First-principles data

Calculations on Cr8Ga4CN3 (space group P63/mmc, no. 194) with r²SCAN yield a shear modulus G of 104 GPa and a modulus of elasticity of 251 GPa.
With r²SCAN, we obtain for Ni3AlSn (space group Pm, no. 6) a volume of 13.5 Å^3/atom.